{"compound": "Mo(110) (clean surface)", "system": "Cl atom (bonded to Ta) of intact adsorbed TaCl5, areal coverage of 0.89 per square nanometer", "method": "PBEsol ΔSCF on r²SCAN+rVV10 geometries", "remark": "not checked against measurements; at best metastable, as a reacted form is lower; a charge-transfer final state, so the main line may lie higher", "ΔEB(Cl 2p3/2) + Φ(adsorbate-free surface), relative to the average over 5 Cl bonded to Ta in gaseous TaCl5 [eV]": -3.67}
{"compound": "beta-Ga2O3", "space_group": "C2/m", "system": "vacancy on the Ga sublattice next to In at the Ga position, charge -1, spin 1, on the Ga site with 4 O at a mean 1.84 Å and the Ga site with 6 O at a mean 2.00 Å, about Cs symmetry, nucleus: Ga with 6 O at 1.91 to 2.09 Å, 1.98 Å from the atom with the most spin, mean of 2 alike", "method": "r²SCAN on HSE06 geometries", "⁶⁹Ga quadrupole coupling constant [MHz]": 11.5, "spin density integrated over the atom's Voronoi cell [electrons]": -0.007}
{"compound": "BN", "space_group": "F-43m", "system": "primary knock-on nitrogen atom, 4 B nearest neighbours, 184-atom supercell, 0 K", "method": "r²SCAN molecular dynamics", "remark": "not checked against measurements", "mean TDE (threshold displacement energy) for any persistent damage, from 6 random directions [eV]": 34.5, "Ed,min for any persistent damage (lowest of 10 recoil directions) [eV]": 28.4, "average Ed for Frenkel-pair formation, not necessarily of the PKA, over 6 random directions [eV]": 34.5, "lowest threshold displacement energy for a Frenkel pair, not necessarily of the struck atom, of 10 directions tried [eV]": 28.4}
{"compound": "gaseous IrBr(CO)3", "system": "name: bromotricarbonyliridium", "method": "binary-encounter-Bethe (BEB) theory on G0W0 levels//ωB97X-D3(BJ)", "remark": "not checked against measurements", "total cross section for ionization by electron impact at 10 eV [Å²]": 0.321, "total cross section for ionization by electron impact at 12 eV [Å²]": 1.57, "total cross section for ionization by electron impact at 15 eV [Å²]": 3.86, "total cross section for ionization by electron impact at 20 eV [Å²]": 7.51, "total cross section for ionization by electron impact at 30 eV [Å²]": 13.4, "total cross section for ionization by electron impact at 50 eV [Å²]": 18.2}
{"compound": "AuAl2", "space_group": "Fm-3m", "system": "suspended (110)-oriented film, 0.42 nm in thickness,, 2 atomic layers thick, [001] transport direction, T = 300 K", "method": "r²SCAN", "remark": "not checked against measurements", "ballistic conductance per unit width G/W [G₀/nm]": 3.63, "specific ballistic conductance Gb/A [×10¹⁵ S/m²]": 0.662, "Sharvin conductance per unit area relative to the bulk value": 0.903, "fraction of bulk conductivity at the same constant scattering time": 0.774}
{"compound": "Lu_Mo in free-standing monolayer 2H-MoS2", "method": "rev-vdW-DF2", "remark": "such values missed their lab check", "trap level Et − Ev (+/0) [eV]": -0.15, "trap depth Ec − Et (+/0) [eV]": 1.88, "ε(+1/0) vs. vacuum [eV]": -6.31, "trap level Et − Ev (0/−) [eV]": 0.67, "trap depth Ec − Et (0/−) [eV]": 1.06, "ε(0/-1) vs. vacuum [eV]": -5.49}
{"compound": "Al2O3 layer on the (0001) surface of Al0.25Ga0.75N", "system": "O atom (bonded to 3 Al at 1.71 to 1.83 Å; 4.4 Å from the defect's centre; 5.0 Å into the amorphous Al2O3 from the interface at the Ga face (0001) of Al0.25Ga0.75N) at an O vacancy (charge +2; 3.6 Å into the amorphous Al2O3 from the interface at the Ga face (0001) of Al0.25Ga0.75N) in a stack", "method": "r²SCAN ΔSCF on HSE06 geometries", "remark": "atoms' shifts narrowly missed their lab check; one small model of the interface; the glass has partly ordered; includes a wider rearrangement of the stack", "change in the same atom's O 1s binding energy on introducing the defect [eV]": 0.62}
{"compound": "single K atom on freestanding monolayer 1H-MoSe2 with one Mo and three adjacent Se atoms removed from the upper face", "method": "HSE06+rVV10 on r²SCAN+rVV10 geometries", "remark": "not checked against measurements", "ΔE‡ for downward passage through the sheet, relative to the landing site on the upper face [eV]": 2.31, "bottom-to-top penetration barrier (Eb) from the as-landed adsorbed state [eV]": 2.40}
{"compound": "gas-phase DI process e⁻ + TiCl4(C4H8O) → TiCl3(C4H8O)⁺ + Cl + 2 e⁻", "system": "thf: tetrahydrofuran", "method": "r²SCAN-D4//ωB97X-D3(BJ)", "remark": "not checked against measurements", "thermochemical threshold at 0 K [eV]": 10.09}
{"compound": "rhombohedral LaAlO3", "system": "H interstitial defect next to Ca at the La position, most stable geometry for each charge state", "method": "DD-r²SCAN", "remark": "rough, as the host's stress is far from linear; not checked against measurements", "lowest eigenvalue of the elastic dipole tensor in charge state 0 (positive for lattice expansion) [eV]": -2.7, "P2 (q = 0), elastic dipole tensor eigenvalue with P1 ≤ P2 ≤ P3 (positive for expansion) [eV]": 2.7, "highest principal component of the elastic dipole tensor, P_max (charge state 0, positive for expansion of the host) [eV]": 3.5}
{"compound": "P on Si's site near the interface of nitrided SiO2 on 4H-SiC(11-20)", "system": "2.2 Å into the 4H-SiC from interface 1", "method": "HSE", "remark": "one site in one model; shallow levels aren't counted", "lowest-energy charge state throughout the 4H-SiC gap [e]": 1}
{"compound": "CO2(ads) → CO(ads) + O(ads) on Al/Cu-terminated η2-CuAl(001) in the b < c < a axis setting", "method": "r²SCAN+rVV10//rev-vdW-DF2", "remark": "not checked against measurements", "reaction energy E_rxn, non-interacting separate adsorbates [eV]": 0.44}
{"compound": "amorphous InGaZnO4", "system": "Ga atom (bonded to 4 O; 3.26 Å from the defect) at an O vacancy holding one H (charge -1; as H on metal; the missing O was bonded to 1 In, 2 Ga and 1 Zn; nearest metals Zn at 1.9 Å, Ga at 1.9 Å, In at 2.5 Å, Ga at 2.9 Å and Ga at 3.1 Å)", "method": "LAK on r²SCAN geometries", "remark": "such values missed their lab check; a learned potential made the glass; it may ionize in a larger cell; metals trap two of the electrons, and in HSE06 such forms are almost never as stable as charge +1; includes a lasting rearrangement of the glass; the sign means little, as η is near 1", "quadrupole interaction constant C_Q of the ⁷¹Ga nucleus [MHz]": -8.2}
{"compound": "H at an interstitial site in amorphous In-Sn-Zn oxide (In:Sn:Zn = 3:1:2 at. ratio)", "system": "mean over samples", "method": "HISS", "remark": "a learned potential made the glass; not checked against measurements; some of its traps are shallow in r2SCAN, and may ionise in a larger cell", "CTL (+1/-1) depth from the CBM, most stable site at each charge [eV]": -0.44}
{"compound": "amorphous In-Ga-Zn-O (In:Ga:Zn = 5:1:3)", "system": "O atom (bonded to 1 In, 2 Ga and 1 Zn at 1.88 to 2.19 Å), non-defective cell, melt-quench realization 6", "method": "HSE06 on r²SCAN geometries", "remark": "such values missed their lab check; a learned potential made the glass", "oxygen-17 quadrupolar coupling C_Q [MHz]": 2.89}
{"compound": "ionization equilibrium [Ce(H3SiO4)2(H2O)6]⁺ ⇌ H⁺ + [Ce(H3SiO4)2(OH)(H2O)4] + H2O in aqueous media", "system": "ligand, in any protonation state: silicate", "method": "r²SCAN-D4/SMD//B3LYP-D4 with no outer waters and a literature proton hydration energy", "remark": "the same calculation in ωB97M-V/SMD missed its lab check; the method's mean absolute error on like measurements is 4.0 log units; Ce's f orbital was held fixed, which can move it by several kJ/mol", "ionisation constant pKa at 25 °C": 10.2}
{"compound": "R3m-phase InGaZnO4 doped on the In site at B/(B + In) = 11.1 at.% (1.4×10²¹ B atoms/cm³)", "system": "layered Ga/Zn ordering, periodically repeated neutral impurities of Cs symmetry, r2SCAN lattice of the pure host crystal, spin-orbit coupling not included", "method": "LAK on r²SCAN geometries", "remark": "the same calculation in HSE06 missed its lab check; another form is close in energy, and other methods may prefer it", "calculated ΔEg on doping (host-like band edges) [eV]": -0.070}
{"compound": "La-doped rutile TiO2 with 2 La replacing Ti and 1 O vacancy per 8 formula units", "system": "most stable candidate in the search, (101) layer of P1 symmetry locked in plane to the MoO2 lattice", "method": "GGA-PBEsol", "remark": "not checked against measurements; the rutile cell is probably only metastable; the rutile cell is partly reconstructed; for one orientation of the dopants; the film keeps a shear from its dopants' order", "in-plane misfit strain from the basal lattice constant (tensile positive) [%]": -4.26, "in-plane strain imposed via lattice parameter c (positive = tensile) [%]": -7.90}
{"compound": "the reactant complex of the gas-phase protolysis Cu(dmap)2 + N2H4 → Cu(NH2NH)(dmap) + Hdmap", "system": "doublet; Hdmap: 1-dimethylamino-2-propanol, dmap: 1-dimethylamino-2-propoxide", "method": "ωB97M-V//ωB97X-D3(BJ)", "remark": "not checked against measurements", "298 K enthalpy referenced to the isolated reactants [kJ mol⁻¹]": -47.2}
{"compound": "ordered In0.25Al0.75As", "space_group": "P-43m", "system": "Cu at the In position, ordered phase of the alloy", "method": "r²SCAN with HSE06 band edges", "remark": "this method missed its lab check", "lowest charge state that is stable [e]": -2}
{"compound": "the reaction MoBr4* → MoBr3* + Br* on Si-terminated Mo3Si(110) precovered with 7.4 Br per nm²", "system": "1.35 nm² cell", "method": "harmonic transition-state theory on RPBE//rev-vdW-DF2", "remark": "may be too fast, as any rise to the separated fragments isn't counted", "log10 of the reactive uptake coefficient at 300 °C, excluding site blocking by the layer": -51.3}
{"compound": "interstitial O in amorphous In-Ga-Zn oxide (In:Ga:Zn = 2:1:3)", "system": "at a site where it rests at charge 0 as a peroxide ion, with O bonded to Zn at 1.98 Å, Zn at 2.06 Å, Zn at 2.07 Å, and O bonded to Zn at 1.92 Å, In at 2.20 Å", "method": "HISS", "remark": "a learned potential made the glass; not checked against measurements, and a related check on crystals missed; a single hole may be bound too weakly; one site in one model", "effective U parameter (correlation energy) [eV]": -0.93}
{"compound": "amorphous In-Ga-Zn-O (In:Ga:Zn = 3:2:1)", "system": "O atom (bonded to 1 In and 2 Ga; 3.94 Å from the defect) at interstitial H (charge -1; as H on metal; nearest metals Ga at 1.5 Å, In at 2.3 Å, Ga at 3.4 Å, Ga at 3.7 Å and Zn at 3.8 Å)", "method": "HSE06 on r²SCAN geometries", "remark": "such values missed their lab check; a learned potential made the glass; usually not the lowest form at this charge; includes a lasting rearrangement of the glass", "oxygen-17 quadrupolar coupling C_Q [MHz]": 4.92}
{"compound": "a shorted capacitor of polar (Pca21) Hf0.5Zr0.5O2 (001) between W(110) electrodes", "system": "8 cation planes thick, ordered alloy, bcc W strained to fit the film, abrupt single-domain model, polarization counted from cubic fluorite, with Ru in place of the metal of the electrode's first plane at its top interface, polarized away from the top interface", "method": "TASK on r²SCAN+rVV10 geometries", "remark": "the same calculation in HSE06 missed its lab check", "φBn at the interface where P points from the electrode into the film [eV]": 2.28, "Φn (P pointing toward the interface) [eV]": 2.40, "hole injection barrier at the electrode from which the polarization points away [eV]": 3.05, "Φp (P pointing toward the interface) [eV]": 2.94}
{"compound": "polar orthorhombic (Pca21) Hf0.5Zr0.5O2 with uncompensated vacancies on 3.12% of the O sites", "system": "clamped to the polar phase's (001) plane at -2% biaxial strain, in its own lowest orientation, one quasi-random Hf16Zr16O62 cell", "method": "HSE06 on r²SCAN+rVV10 geometries", "remark": "not checked against measurements", "E_HOMO − E_HOMO(polar Pca2_1 film), anion-aligned [eV]": 0.01, "CBO with respect to the polar Pca21 film, aligned at the anions [eV]": -0.07}
{"compound": "N-doped m-HfO2 (P21/c), 3.12% of anion sites substituted, with 1.56% compensating O vacancies", "system": "in-plane lattice fixed to that of the (111)-oriented polar phase under +2% biaxial strain, own lowest-energy orientation, Hf32O61N2 supercell", "method": "HSE06 on r²SCAN+rVV10 geometries", "remark": "not checked against measurements", "total energy relative to the ferroelectric orthorhombic (Pca2_1) film [meV per formula unit]": -7.1}
{"compound": "the gas-phase oxygen transfer Ir(EtCp)(CO) + N2O → IrO(EtCp)(CO) + N2", "method": "r²SCAN-D4//ωB97X-D3(BJ)", "remark": "the same calculation in ωB97M-V missed its lab check on transition metals' reaction enthalpies; strong spin-orbit coupling is left out", "molar reaction enthalpy ΔrH at T = 298 K [kJ mol⁻¹]": -219.3}
{"compound": "α-quartz SiO2", "system": "H interstitial defect next to Al at the Si position, spin magnetic moments of 1 and 0 μB in charge states +1 and 0, respectively", "method": "r²SCAN", "remark": "one charge would lose its carrier to a band; depends on the cell's size; such energies were too low in their lab check", "vertical luminescence energy for conduction-band electron capture, initial defect charge +1 [eV]": 6.26, "vertical photoionization energy for hole emission from charge state +1 [eV]": 0.34}
{"compound": "neutral Zn–Te bond hydrolysis in Zn(OH)(H2O)2–TeH (ZnTe cluster model) in water", "system": "pure-water hydrolysis, 3 explicit water molecules added", "method": "ωB97M-V/C-PCM//B3LYP-D4", "remark": "this method missed its lab check; the vibrations don't confirm a saddle; includes the metal's uptake of water; the metal may hold too few waters", "Gibbs energy of activation Δ‡G from separated reactants (zinc–tellurium bond cleavage, T = 25 °C) [kJ mol⁻¹]": 37.9}
{"compound": "amorphous organosilicate dielectric (SiCOH) containing one -CH3 group per silicon atom (simulated as Si22C22O33H66)", "system": "reaction Si-CH3 + H2S → Si-SH + CH4 of one molecule with one Si-CH3 bond, at a representative bond of 1.84 Å, the attacked Si has O at 1.63, 1.63 and 1.63 Å and C at 1.84 Å, the leaving C has 3 H and 1 Si at angles of 111°, 111°, 111° to the bond", "method": "PBE0-D3(BJ) on r²SCAN+rVV10 geometries", "remark": "not checked against measurements; the glass is a bond-switching model", "ΔE(free molecule + empty glass → pre-reaction complex) [eV]": -0.08}
{"compound": "wurtzite ZnO with In on 8.33% of the cation sites and compensating vacancies on 4.17% of the cation sites", "system": "stress-free, one quasi-random Zn42In4O48 cell", "method": "r²SCAN+rVV10", "remark": "not checked against measurements", "cell parameter a [Å]": 3.267, "lattice constant c [Å]": 5.159}
{"compound": "R3m-phase InGaZnO4 doped on the Zn site at As/(As + Zn) = 11.1 at.% (1.4×10²¹ As atoms/cm³)", "system": "crystal with Ga and Zn on separate layers, periodic array of neutral dopants, at the pristine r2SCAN lattice, dopant site point group 1, spin-orbit coupling not included", "method": "HSE06 on r²SCAN geometries", "remark": "not checked against measurements; another form is close in energy, and other methods may prefer it", "doping-induced conduction band edge shift (aligned at the host cores) [eV]": 0.081, "spectral weight retained by the conduction band edge [%]": 82, "As share of the CB edge [%]": 4.9}